compound  space group  case  theory  result
monoclinic hafnia  No. 14  C–Ca complex (C_O–Ca_Hf), charge 0, spin 1, on the O site with 3 Hf at a mean 2.08 Å, about C1 symmetry, nucleus: Hf with 6 O at 2.02 to 2.28 Å and 1 C at 2.51 Å, 2.51 Å from the atom with the most spin  HSE06  spin-up minus spin-down electron count in the atom's Voronoi cell 0.080 electrons; s-projected spin magnetization within the atom's PAW sphere 0.002 electrons; integrated p spin density inside the atomic PAW sphere 0.005 electrons; d-projected spin magnetization within the atom's PAW sphere 0.051 electrons
4H-silicon carbide  -  complex formed by a P atom occupying a Si lattice site and a vanadium atom occupying a Si lattice site, 4H polytype, charge 0, spin 1, on the quasi-cubic site of Si and the quasi-cubic site of Si, about C1 symmetry, nucleus: P with 4 C at 1.76 to 1.83 Å, part of the defect, 3.11 Å from the atom with the most spin  PBEsol on HSE06 geometries  spin-up minus spin-down electron count in the atom's Voronoi cell 0.020 electrons